Simulation summary

[r2SCAN meta-GGA] Al₂AsN (P4/mmm), [100] axis strained uniaxially by -3%: density of states within about 0.2 eV of the Fermi level = 0.107 states/eV per atom, energy relative to the unstrained cell = 9.353 meV/atom, uniaxial stress, positive in tension = -7.949 GPa
[LAK] ReSTe (P6̄m2): density of states within about 0.2 eV of the Fermi level = 0.470 states/eV per atom, spin polarisation near the Fermi level = 43.97 %, largest spin moment on one atom = 1.134 μB